Simulation summary

According to HSE06, Co<sub>Mn</sub> (next to 6 Al and 6 Mn) in rhombohedral Al<sub>8</sub>Mn<sub>5</sub> (1 out of 10) (remark: doubtful) has a substitution energy of -0.9 eV.

At the r2SCAN+rVV10 level, Au substituting for Cu (site 2 of 3) in Y6CoCu5 (C2/m) (1 in 10) shows a substitution energy of -1.3 eV.

According to PBEsol, C<sub>N</sub> (next to 1 Mo and 5 Ta) in MoTa<sub>3</sub>N<sub>4</sub> (P2/m, #10) (1 out of 16) has a substitution energy of 1.3 eV.

According to HSE06, Pb<sub>In</sub> (site 3 of 3) in AlIn<sub>6</sub>P<sub>7</sub> (C2, #5) (1 out of 12) (remark: doubtful: it includes the strain energy of another functional's geometry) has a substitution energy of 1.8 eV.

According to HSE06, Au<sub>Be</sub> (site 1 of 2) in Be<sub>2</sub>MgTe<sub>3</sub> (Cc, #9) (1 out of 12) has a substitution energy of 1.6 eV.

According to r2SCAN, Nb<sub>V</sub> in Pt<sub>3</sub>V (Pm-3m, #221) (1 out of 8) (remark: doubtful: it includes the strain energy of another functional's geometry) has a substitution energy of -0.6 eV.

According to MACE-MPA-0 (machine-learned potential), Ga substituting for Zn (site 3 of 3) in Sr5Zn6 (C2/m) (1 in 18) has a substitution energy of -0.3 eV.

According to HSE06, Cl substituting for S (site 1 of 2) in Nb2S (C2/m) (1 in 12) (remark: doubtful: it includes the strain energy of another functional's geometry) has a substitution energy of 1.9 eV.

At the r2SCAN level, Si<sub>As</sub> (site 1 of 2) in Al<sub>3</sub>PAs<sub>2</sub> (P6<sub>3</sub>mc, #186) (1 out of 16) (remark: doubtful) shows a substitution energy of 2.4 eV.

According to HSE06, Pb<sub>Ga</sub> (site 2 of 3) in GaMn (R-3m, #166) (1 out of 13) (remark: doubtful: it includes the strain energy of another functional's geometry) has a substitution energy of 0.9 eV.

At the r2SCAN level, a vanadium-on-Cu substitution in 2H-CuYO<sub>2</sub> (1 out of 8) shows a substitution energy of 0.3 eV.

At the r2SCAN level, Re<sub>Zr</sub> in t-zirconium oxide (1 out of 16) shows a substitution energy of 8.4 eV.